r2SCAN+rVV10 predicts that Mg-doped antipolar orthorhombic Pbca HfO2 with 3.12% Mg on the cation sites and 1.56% charge-compensating O vacancies on the O sites (clamped to the polar phase's (001) plane at 0% biaxial strain, in its own lowest orientation, one quasi-random Hf31MgO63 cell) (remark: not checked against measurements) has a relative energy with respect to the ferroelectric Pca2_1 film of -14.9 meV per formula unit.
DFT (r2SCAN) predicts that m-HfO2 (P21/c) (clamped to the polar phase's (101) plane at +1% biaxial strain, in its own lowest orientation) (remark: not checked against measurements; the monoclinic phase is strongly distorted) has a relative energy with respect to the ferroelectric Pca2_1 film of 42.7 meV per formula unit.
HSE06 on r2SCAN+rVV10 geometries predicts that Ti-alloyed polar Pca2₁ Hf0.5Zr0.5O2 with Ti on 6.25% of cation sites (clamped to the polar phase's (111) plane at 0% biaxial strain, in its own lowest orientation, one quasi-random Hf15Zr15Ti2O64 cell) (remark: not checked against measurements) has a relative energy with respect to the ferroelectric Pca2_1 film of 0.0 meV per formula unit.
HSE06 on r2SCAN+rVV10 geometries predicts that calcium-doped tetragonal ZrO2 (space group P42/nmc) with Ca on 3.12% of its cation sites and compensating vacancies on 1.56% of its O sites (clamped to the polar phase's (111) plane at -2% biaxial strain, in its own lowest orientation, one quasi-random Zr31CaO63 cell) (remark: the same calculation in r2SCAN+rVV10 missed its lab check) has a relative energy with respect to the ferroelectric Pca2_1 film of -2.9 meV per formula unit.
DFT (PBEsol) predicts that HfO2:Ce (6.25 cat%) in the monoclinic P21/c phase (clamped to the polar phase's (111) plane at 0% biaxial strain, in its own lowest orientation, one quasi-random Hf30Ce2O64 cell) (remark: not checked against measurements; the monoclinic phase is strongly distorted) has a relative energy with respect to the ferroelectric Pca2_1 film of 36.4 meV per formula unit.
DFT (PBEsol) predicts that Ba-doped antipolar orthorhombic Pbca HfO2 with 3.12% Ba on the cation sites and 1.56% charge-compensating O vacancies on the O sites (clamped to the polar phase's (111) plane at +3% biaxial strain, in its own lowest orientation, one quasi-random Hf31BaO63 cell) (remark: not checked against measurements) has a relative energy with respect to the ferroelectric Pca2_1 film of -0.6 meV per formula unit.
r2SCAN+rVV10 gives Al-doped antipolar orthorhombic Pbca ZrO2 with 6.25% Al on the cation sites and 1.56% charge-compensating O vacancies on the O sites (clamped to the polar phase's (001) plane at +2% biaxial strain, in its own lowest orientation, one quasi-random Zr30Al2O63 cell) (remark: not checked against measurements; the polar phase is strongly distorted) a relative energy with respect to the ferroelectric Pca2_1 film of 7.6 meV per formula unit.
DFT (PBEsol) gives m-Hf0.5Zr0.5O2 (P21/c) (clamped to the polar phase's (001) plane at +2% biaxial strain, in its own lowest orientation, one quasi-random Hf16Zr16O64 cell) (remark: not checked against measurements) a relative energy with respect to the ferroelectric Pca2_1 film of -87.8 meV per formula unit.
r2SCAN+rVV10 predicts that scandium-doped tetragonal ZrO2 (space group P42/nmc) with Sc on 6.25% of its cation sites and compensating vacancies on 1.56% of its O sites (clamped to the polar phase's (111) plane at -2% biaxial strain, in its own lowest orientation, one quasi-random Zr30Sc2O63 cell) (remark: this method missed its lab check) has a relative energy with respect to the ferroelectric Pca2_1 film of -13.6 meV per formula unit.
r2SCAN+rVV10 predicts that antipolar orthorhombic Pbca ZrO2 (clamped to the polar phase's (001) plane at +3% biaxial strain, in its own lowest orientation) (remark: not checked against measurements) has a relative energy with respect to the ferroelectric Pca2_1 film of -22.1 meV per formula unit.
DFT (r2SCAN) predicts that Ga-doped polar orthorhombic Hf0.5Zr0.5O2 (Pca2₁) with Ga on 6.25% of cation sites and charge-compensating vacancies on 1.56% of O sites (clamped to the polar phase's (111) plane at 0% biaxial strain, in its own lowest orientation, one quasi-random Hf15Zr15Ga2O63 cell) (remark: not checked against measurements) has a relative energy with respect to the ferroelectric Pca2_1 film of 0.0 meV per formula unit.
r2SCAN+rVV10 predicts that antipolar orthorhombic (Pbca) Hf0.5Zr0.5O2 with Y on 6.25% of the cation sites and compensating vacancies on 1.56% of the O sites (clamped to the polar phase's (111) plane at +3% biaxial strain, in its own lowest orientation, one quasi-random Hf15Zr15Y2O63 cell) (remark: not checked against measurements) has a relative energy with respect to the ferroelectric Pca2_1 film of -4.1 meV per formula unit.
HSE06 on r2SCAN+rVV10 geometries gives Ca-doped m-HfO2 (P21/c), 3.12 cat% Ca, with 1.56% compensating O vacancies (clamped to the polar phase's (111) plane at +2% biaxial strain, in its own lowest orientation, one quasi-random Hf31CaO63 cell) (remark: not checked against measurements) a relative energy with respect to the ferroelectric Pca2_1 film of 1.2 meV per formula unit.
HSE06 on r2SCAN+rVV10 geometries gives Ca-doped antipolar orthorhombic Pbca Hf0.5Zr0.5O2 with 3.12% Ca on the cation sites and 1.56% charge-compensating O vacancies on the O sites (clamped to the polar phase's (111) plane at +2% biaxial strain, in its own lowest orientation, one quasi-random Zr16Hf15CaO63 cell) (remark: not checked against measurements) a relative energy with respect to the ferroelectric Pca2_1 film of 0.5 meV per formula unit.